non-crystalline In–Ga–Zn oxide with [In]:[Ga]:[Zn] = 1:3:6, O atom (of a hydroxyl; neighbours Zn at 1.90 Å (which has 4 O), Zn at 2.21 Å (5 O), In at 2.30 Å (6 O); H at 0.997 Å; 1.0 Å from the defect) at interstitial H (charge -1; as a hydroxyl; nearest metals Zn at 2.3 Å, Zn at 2.4 Å, Ga at 2.6 Å, Zn at 2.6 Å and In at 3.0 Å) / LAK ΔSCF on r2SCAN geometries (remark: a learned potential made the glass; metals trap two of the electrons, and in HSE06 such forms are almost never as stable as charge +1; includes a lasting rearrangement of the glass; without the cell's charged background, about 0.2 eV higher per unit of positive charge) / E_B(O 1s) − ⟨E_B(O 1s, defect-free film)⟩ 0.25 eV
atomic Si adsorbed on Ni-terminated δ-Ni2Si(100) (axes b < a < c) precovered with 15.3 Si per nm², 1.05 nm² cell / r2SCAN+rVV10//rev-vdW-DF2 (remark: the same calculation in rev-vdW-DF2 missed its lab check on clean surfaces) / formation energy with SiH₄(g) and H₂(g) as reference states 0.13 eV
amorphous In-Ga oxide (In:Ga = 1:2), O atom (neighbours Ga at 1.84 Å (which has 3 O), Ga at 1.85 Å (4 O), In at 2.21 Å (6 O); 2.74 Å from the defect) at an O vacancy (charge +1; the missing O was bonded to 1 In and 2 Ga; nearest metals Ga at 1.6 Å, In at 1.8 Å, Ga at 2.6 Å, Ga at 3.3 Å and In at 3.4 Å) / LAK on r2SCAN geometries (remark: a learned potential made the glass; this form is never the stable one in HSE06) / l = 0 component of the spin population in the atom's PAW augmentation sphere 0.004 electrons / p spin population ρ_p inside the atom's PAW sphere 0.061 electrons
wurtzite GaN [P6₃mc, no. 186], interstitial F complexed with interstitial H, net spin 0 μB at charge +2 and 1 μB at charge +1 / DFT-HSE06 (remark: the same atoms are lower as another defect; it has rearranged away from the named sites; one vibration describes it poorly; from an extrapolated curve; such barriers missed their lab check, and real ones can be far lower) / classical electron capture barrier at charge +2 from the configuration coordinate diagram 0.70 eV / Marcus-theory energy barrier to electron capture, initial charge +2 0.22 eV / Marcus-theory energy barrier to hole capture, initial charge +1 0.28 eV
hydroxylated α-Al2O3(0001), with 15.3 bridging OH per nm², reaction O-H* + O-AlBr2* → (O)2AlBr* + HBr (later ligand exchange; following O-H* + AlBr3 → O-AlBr2* + HBr; the grafted Al is bonded to one O and two OH of the surface), 1.37 nm² cell / ωB97M-V//r2SCAN+rVV10 (remark: not checked against measurements) / reaction energy including product desorption 0.77 eV / energy change of reaction up to the adsorbed products 0.41 eV / energy cost of desorbing the gaseous product from the surface 0.36 eV
non-crystalline In–Ga–Zn oxide with [In]:[Ga]:[Zn] = 1:2:1, O atom (bonded to 2 Ga and 2 Zn; 3.13 Å from the defect) at interstitial H (charge -1; as a hydroxyl; nearest metals Zn at 2.3 Å, Zn at 2.4 Å, Zn at 2.6 Å, Ga at 2.8 Å and Ga at 3.5 Å) / LAK on r2SCAN geometries (remark: such values missed their lab check; a learned potential made the glass; metals trap two of the electrons, and in HSE06 such forms are almost never as stable as charge +1; includes a lasting rearrangement of the glass) / ¹⁷O C_Q -3.63 MHz
ZrO₂ + 12.5 at.% Al (cation basis), orthorhombic Pbca, antipolar, with 3.12% of O sites empty to balance the dopant charge, clamped to the polar phase's (111) plane at +2% biaxial strain, in its own lowest orientation, one quasi-random Zr28Al4O62 cell / r2SCAN+rVV10 (remark: not checked against measurements; the polar phase is strongly distorted; the antipolar phase is strongly distorted) / relative energy with respect to the ferroelectric Pca2_1 film 33.0 meV per formula unit
reaction Ir(MeCp)(cod)(g) + 51/10 N2H4(g) → Ir(s) + 51/5 HCN(g) + 7 H2(g) + 19/5 CH4(g), cod: 1,5-cyclooctadiene / ωB97M(2) with measured sublimation enthalpies (remark: the same calculation in ωB97M-V missed its lab check) / enthalpy of reaction at 298 K 5.18 eV
rutile SnO2 [P42/mnm], N on O's site next to Zn on Sn's site, charge 0, spin 1/2, about C1 symmetry / DFT-HSE06 / total nitrogen spin population 0.69 electrons / total oxygen spin population 0.30 electrons / total tin spin population 0.00 electrons / total zinc spin population 0.01 electrons
polar orthorhombic (Pca21) ZrO2 with Ce on 12.5% of the cation sites, (001) film at -2% biaxial strain, one quasi-random Zr28Ce4O64 cell, uniform polarization reversal with the polar and spacer layers swapping roles / DFT-PBEsol (remark: the same calculation in r2SCAN+rVV10 missed its lab check; real films switch at far lower fields) / theoretical intrinsic coercivity from the steepest slope of the polarization-reversal path, forward 6.3 MV/cm / intrinsic coercive field from max. dE/dP along the path, backward switching 6.0 MV/cm
amorphous indium gallium oxide with an atomic In:Ga ratio of 2:1, O atom (bonded to 1 In and 2 Ga; 3.50 Å from the defect) at interstitial H (charge +1; as a hydroxyl; nearest metals Ga at 2.4 Å, In at 2.6 Å, Ga at 2.7 Å, In at 2.7 Å and Ga at 2.8 Å) / LAK on r2SCAN geometries (remark: such values missed their lab check; a learned potential made the glass) / ¹⁷O C_Q 3.45 MHz
amorphous gallium zinc oxide with an atomic Ga:Zn ratio of 2:1, O atom (neighbours Ga at 1.81 Å (which has 4 O), Ga at 1.85 Å (4 O), Ga at 2.17 Å (4 O); 2.59 Å from the defect) at an O vacancy with one H 2.6 Å away (charge -1; as H on metal; the missing O was bonded to 3 Ga; the metals nearest to the vacant site are Ga at 1.4 Å, Ga at 1.6 Å, Ga at 2.2 Å, Ga at 3.4 Å and Zn at 3.4 Å) / DFT-r2SCAN (remark: such values missed their lab check; a learned potential made the glass; metals trap two of the electrons) / ¹⁷O C_Q -5.57 MHz / quadrupole asymmetry parameter η 0.84
the aqueous cleavage of the Si-O bond of Si(NH2)(OH)2-OSiH3 (a cluster model of silicon oxynitride) by H2F3⁻, 3 further explicit waters, etchant at 1 mol/L, associative path / LC-ωPBE-D3(BJ)/SMD//B3LYP-D4 (remark: this method missed its lab check) / ΔG(INT3, adduct) vs. separated reactants at 25 °C -22.5 kJ/mol / ΔG_TS4 relative to the sum of the isolated reactants (Si-O scission, T = 25 °C) -0.5 kJ/mol / ΔG of the product complex vs. separated reactants (25 °C) -34.9 kJ/mol
amorphous Ga-Zn oxide (Ga:Zn = 5:1), O atom (bonded to 3 Ga at 1.89 to 1.92 Å) (the lower in coupling of 2 such), defect-free, quenched sample 5 / DFT-r2SCAN (remark: such values missed their lab check; a learned potential made the glass) / ¹⁷O C_Q 4.43 MHz / quadrupole asymmetry parameter η 0.51
the reaction cyclo[CCHCHCHCHCH]* → cyclo[CCCHCHCHCH]* + H* on Si-terminated Mo5Si3(110) / harmonic transition-state theory on rev-vdW-DF2 (remark: this method missed its lab check on barriers) / log10 k_f(200 °C) in s⁻¹ 5.6 / log10 k_f(300 °C) in s⁻¹ 6.8 / log10 k_f(400 °C) in s⁻¹ 7.7 / log10 of the reverse rate constant in s⁻¹ at 300 °C, per site at unit coverages 1.8
unsupported 6-cation-layer (100) slab cleaved from ferroelectric o-Hf₀.₅Zr₀.₅O₂ (Pca21), polar axis c, Hf and Zr in alternate planes, 1×2 cell, bare, doped with 1 La for Hf and 1 F for O per 51 Å² cell, dopants in the middle layers / r2SCAN on r2SCAN+rVV10 geometries (remark: not checked against measurements) / La incorporation energy from hexagonal La₂O₃ and HF with monoclinic HfO₂ and H₂O formed -0.225 eV per La